Q: What does r2SCAN give for neutral O_i in MgYPd5P2 in P4/mmm, No. 123 (36-atom cell)?
A: The electronic density of states near the Fermi level (within about 0.4 eV) is 0.270 states/eV per atom.

Q: What does vdW-DF3-opt1 give for Ca3Cu6As3SbP2 in P31m, No. 157?
A: The electronic density of states near the Fermi level (within about 0.4 eV) is 0.612 states/eV per atom.

Task: estimate the PBEsol result for ordered Ge0.375Sn0.625 in Fmm2, No. 42.
Answer: electronic density of states near the Fermi level (within about 0.4 eV) 0.099 states/eV per atom

Q: What does rVV10 give for a neutral Ge vacancy (next to 6 Pt and 1 Ru) in RuPt4NiGe4 in Amm2 (30-atom cell)?
A: The electronic density of states near the Fermi level (within about 0.4 eV) is 0.520 states/eV per atom.

Task: estimate the MS-PBEl result for neutral v_S (next to 4 Rh) in Rh5NiS8 in I-4m2, No. 119 (28-atom cell).
Answer: electronic density of states near the Fermi level (within about 0.4 eV) 0.582 states/eV per atom

Q: What does r2SCAN give for neutral v_Zn in Mg2Rh2Zn in P4/mbm, No. 127 (40-atom cell)?
A: The electronic density of states near the Fermi level (within about 0.4 eV) is 0.569 states/eV per atom.

Task: estimate the HSE06 result for neutral Zn_Sc in ScZn2Ge in P4/mmm, No. 123 (32-atom cell).
Answer: electronic density of states near the Fermi level (within about 0.4 eV) 0.261 states/eV per atom

Task: estimate the r2SCAN result for neutral Mo_Ta in TaNbMoP3 in Cm, No. 8 (36-atom cell).
Answer: electronic density of states near the Fermi level (within about 0.4 eV) 0.398 states/eV per atom

Q: What does vdW-DF2 give for Rh5Ge2Si in Pbam, No. 55?
A: The electronic density of states near the Fermi level (within about 0.4 eV) is 0.515 states/eV per atom.

Task: estimate the r²SCAN-L result for Nb_Ta (site 2 of 2) in 6R-TaS2 in R3m, No. 160 (12.5% Nb) (remark: doubtful: the cells may differ in a second way, such as a distortion that only some of them made, so their differences needn't come from the stated change).
Answer: electronic density of states near the Fermi level (within about 0.4 eV) 0.506 states/eV per atom

Task: estimate the PBEsol result for Sc25Cd2N27 in I4/mmm (middle pair).
Answer: electronic density of states near the Fermi level (within about 0.4 eV) 0.177 states/eV per atom and pair interaction energy E_int (negative values indicate attraction) 0.105 eV

Task: estimate the MGGAC result for Hf substituting for Sc (site 2 of 3) in Sc8C5 in C2/m (1 in 16).
Answer: electronic density of states near the Fermi level (within about 0.4 eV) 0.485 states/eV per atom

Q: What does HSEsol give for Sn_Hf in HfTe3 in P2_1/m, No. 11 (25% Sn)?
A: The electronic density of states near the Fermi level (within about 0.4 eV) is 0.370 states/eV per atom.

Task: estimate the LDA result for Co2Si in Pnma.
Answer: electronic density of states near the Fermi level (within about 0.4 eV) 1.045 states/eV per atom, spin polarisation of the electronic states near the Fermi level -4.92 % and highest spin magnetic moment among all atomic sites 0.251 Bohr magnetons

Q: What does r2SCAN give for Ag substituting for Rh in BaRhIrSn2 in P4/nmm (25% Ag)?
A: The electronic density of states near the Fermi level (within about 0.4 eV) is 0.643 states/eV per atom.

Task: estimate the HSE06 result for Ag_Pt (next to 12 Pt) in Pt7Pd in Fm-3m, No. 225 (1 in 28).
Answer: electronic density of states near the Fermi level (within about 0.4 eV) 1.169 states/eV per atom

Q: What does HSE12s give for ScHf2Co4Si4 in C2/m, No. 12?
A: The electronic density of states near the Fermi level (within about 0.4 eV) is 0.333 states/eV per atom.

Q: What does PBEsol give for neutral v_Pt in FePt3 in P6_3/mmc, No. 194 (24-atom cell)?
A: The electronic density of states near the Fermi level (within about 0.4 eV) is 0.974 states/eV per atom, the spin polarisation of the electronic states near the Fermi level is -22.93 % and the highest spin magnetic moment among all atomic sites is 3.230 Bohr magnetons.

Task: estimate the r2SCAN result for C_N (next to 2 Hf and 4 Sc) in Sc5Hf3N8 in R-3m, No. 166 (1 in 16).
Answer: electronic density of states near the Fermi level (within about 0.4 eV) 0.174 states/eV per atom

Task: estimate the HISS result for Zn_Si (6-fold site) in Nb10Si7 in P-31m, No. 162 (1 in 14).
Answer: electronic density of states near the Fermi level (within about 0.4 eV) 0.356 states/eV per atom

Task: estimate the AM05+U result for Cl substituting for N (site 2 of 3) in Ti8N4O in P-4m2 (1 in 8).
Answer: electronic density of states near the Fermi level (within about 0.4 eV) 0.616 states/eV per atom

Task: estimate the optB88-vdW result for Ga_Sn (next to 3 In, 4 Ni and 2 Rh) in RhNi5In3Sn3 in Pmm2, No. 25 (1 in 6).
Answer: electronic density of states near the Fermi level (within about 0.4 eV) 0.493 states/eV per atom

Task: estimate the r2SCAN result for Pt_Pd in SrPd4Al8 in C2/m, No. 12 (1 in 8).
Answer: electronic density of states near the Fermi level (within about 0.4 eV) 0.268 states/eV per atom

Task: estimate the r2SCAN result for Ni_Co in Ru2CoCu2Al5 in P4mm, No. 99 (1 in 4) (remark: doubtful).
Answer: electronic density of states near the Fermi level (within about 0.4 eV) 0.351 states/eV per atom and net magnetic moment of the simulation cell (spin only) 1.623 Bohr magnetons

Task: estimate the PBEsol result for Si4C3Ge in Pmn2_1, No. 31.
Answer: electronic density of states near the Fermi level (within about 0.4 eV) 0.141 states/eV per atom

Task: estimate the r²SCAN+rVV10 result for Zn_Ag in Ag3AsO4 in P-43n, No. 218 (1 in 12).
Answer: electronic density of states near the Fermi level (within about 0.4 eV) 0.052 states/eV per atom

Q: What does PBEsol give for Sc substituting for Nb in TiTaNb2Co8 in P-4m2 (1 in 4)?
A: The electronic density of states near the Fermi level (within about 0.4 eV) is 1.405 states/eV per atom, the spin polarisation of the electronic states near the Fermi level is -9.10 % and the highest spin magnetic moment among all atomic sites is 0.338 Bohr magnetons.

Task: estimate the LDA result for CaMg4Pd2 in P42/mnm.
Answer: electronic density of states near the Fermi level (within about 0.4 eV) 0.431 states/eV per atom

Q: What does WC give for La2AuCu2 in P4/mbm?
A: The electronic density of states near the Fermi level (within about 0.4 eV) is 0.768 states/eV per atom.

Task: estimate the optB88-vdW result for Ti4Fe3Pd in P4/mmm, No. 123.
Answer: electronic density of states near the Fermi level (within about 0.4 eV) 0.928 states/eV per atom, spin polarisation of the electronic states near the Fermi level 18.65 % and highest spin magnetic moment among all atomic sites 0.710 Bohr magnetons

Task: estimate the r2SCAN result for Y incorporated on the Mn sublattice (14-fold site) in manganese(II) nitride in P4/mmm, #123 (sublattice concentration 1/24).
Answer: electronic density of states near the Fermi level (within about 0.4 eV) 0.314 states/eV per atom, spin polarisation of the electronic states near the Fermi level -4.92 %, net magnetic moment of the simulation cell (spin only) 3.995 Bohr magnetons and highest spin magnetic moment among all atomic sites 3.585 Bohr magnetons

Task: estimate the LDA result for TiCo2NiSi5 in P3m1, No. 156.
Answer: electronic density of states near the Fermi level (within about 0.4 eV) 0.428 states/eV per atom